First-principles data

NaO5SnV [No. 15]; r2SCAN; hole mass parallel to the c-axis 2.7 m_e; b-axis hole mass mh,b 16 m_e; hole effective mass along a* 30 m_e